LAK on r²SCAN geometries predicts that an In atom (bonded to 5 O; 3.61 Å from the defect) at an O vacancy holding one H (charge -1; as H on metal; the missing O was bonded to 1 In, 1 Ga and 1 Zn; nearest metals Ga at 1.5 Å, In at 1.8 Å, Zn at 2.1 Å, In at 3.6 Å and In at 3.6 Å) in amorphous oxide with a metal composition of In:Ga:Zn = 2:1:1 (remark: such values missed their lab check, which had only other elements; a learned potential made the glass; it may ionize in a larger cell; metals trap two of the electrons, and in HSE06 such forms are almost never as stable as charge +1) has a C_Q(¹¹⁵In) of 303 MHz.